Simulation summary

compound; space group; method; formation energy [eV/atom]
B4Nb3Ti; Cm, monoclinic; DFT (r2SCAN); -0.88